Simulation summary

W3Ge2Si4 [No. 12], +3% [001]/[010] shear strain
functional: SevenNet-0 (machine-learned potential)
strain energy: 1.889 meV atom⁻¹
shear stress component: 1.433 GPa

h-boron nitride, -3% axial strain along [1-100] at fixed cross-section
functional: rev-vdW-DF2
strain energy: 23.43 meV atom⁻¹
σ_uniaxial (tensile > 0): -28.34 GPa